Calculated properties

r2SCAN+rVV10//rev-vdW-DF2 gives the reaction Mo(C6H6)2* → Mo(cyclo[CCHCHCHCHCH])(C6H6)* + H* on Si-terminated tetragonal MoSi2(112) (remark: the same calculation in rev-vdW-DF2 missed its lab check; the barrier may be too low, as DFT didn't follow the whole path; no saddle, as the path falls straight to the products) a barrier along the proposed path, relative to the adsorbed reactant of 0.38 eV and an apparent activation energy along the proposed path, relative to the reactant in the gas phase of -0.75 eV.

r2SCAN meta-GGA predicts that Co at the Σ9 (111)/(1̄1̄5)[11̄0] ATGB of fcc Cu (one Cu atom replaced by solute per 1.00 nm² of GB, 1.2 Å from the boundary plane) (remark: this method missed its lab check) has an E_seg relative to a substitutional site in bulk Cu (negative if bound) of 0.02 eV.

PBEsol on rescaled r2SCAN geometries predicts that a single F atom inserted into amorphous Ta₄N₅ (single cell, lowest-energy site, Ta neighbors at 2.08, 2.27 and 2.30 Å, no ZPE) (remark: not checked against measurements; a most stable site has a host atom moved to another place, and a lower one may have been missed; a learned potential made the glass) has a ΔE_sol per atom from F₂(g) at the lowest-energy site of -4.06 eV.

PBEsol + Boltzmann transport with a constant mean free path predicts that α-MoGe₂ (r2SCAN-optimized geometry with lattice parameters b < a < c) (remark: not checked against measurements) has a transverse orbital magnetoresistance Δρ/ρ at Bλ = 100 T nm (averaged over three axes) of 2.6 %, a transverse orbital magnetoresistance Δρ/ρ at Bλ = 1000 T nm (averaged over three axes) of 84 %, an orbital magnetoresistance with field parallel to current (average of three axes, B times mean free path = 100 T nm) of 1.0 % and an orbital magnetoresistance with field parallel to current (average of three axes, B times mean free path = 1000 T nm) of 15 %.

transition-state theory on ωB97M-V//PBE0-D3(BJ) predicts that the gas-phase reaction BiH2(NEt2) → BiH2(NHEt) + C2H4 (remark: not checked against measurements) has a log10 of the first-order rate coefficient at the high-pressure limit, in s⁻¹, at 200 °C of -14.5, a log10 of the first-order rate coefficient at the high-pressure limit, in s⁻¹, at 300 °C of -9.6 and a log10 of the first-order rate coefficient at the high-pressure limit, in s⁻¹, at 400 °C of -6.2.

r2SCAN-D4/SMD//B3LYP-D4 gives the H₃PO₄-assisted Si(NH₂)F₂-N(SiH₃)₂ + H2O reaction (aqueous Si–N cleavage, silicon nitride cluster model) (3 additional explicit H₂O, etchant at 1 mol L⁻¹, associative reaction path) (remark: this method missed its lab check) a ΔG of the reactant complex vs. separated reactants (25 °C) of 34.7 kJ mol⁻¹, a relative Gibbs energy of intermediate 1 (adduct, 25 °C, separated reactants = 0) of -0.8 kJ mol⁻¹, a Gibbs energy ΔG of the 2nd intermediate (addition complex) relative to the infinitely separated reactants at 25 °C of -20.7 kJ mol⁻¹, a ΔG(TS3, Si–O formation) vs. separated reactants at 25 °C of 3.2 kJ mol⁻¹, a ΔG(separated reactants → adduct IM3) at 25 °C of -27.3 kJ mol⁻¹ and a G_rel of TS4 (Si-O scission, H transfer, T = 25 °C, isolated reactants as zero) of -5.8 kJ mol⁻¹.

ωB97M(2) with measured sublimation enthalpies predicts that the overall reaction MoF₅(g) + (5/2) H₂O(g) = Mo(s) + (5/4) O₂(g) + 5 HF(g) (remark: the same calculation in ωB97M-V missed its lab check) has an enthalpy of reaction at 298 K of 5.71 eV.

r2SCAN+rVV10 predicts that polar Pca2₁ ZrO₂ containing Ba on 6.25% of cation sites together with compensating O-site vacancies on 3.12% of O sites ((111) film, biaxial strain ε = -2%, one quasi-random cation arrangement in a Zr₃₀Ba₂O₆₂ cell) (remark: not checked against measurements) has a ⟨ε^S⟩, static relative permittivity of 25.3, a through-thickness static dielectric constant at fixed strain of 28.6, a one third of the trace of the optical dielectric tensor of 5.00, a static dielectric tensor component ε11 at fixed strain, with 1 along the long axis a of 21.7, a strain-clamped static dielectric constant εbb of 23.8 and a static dielectric constant along the polar c axis at fixed strain of 30.4.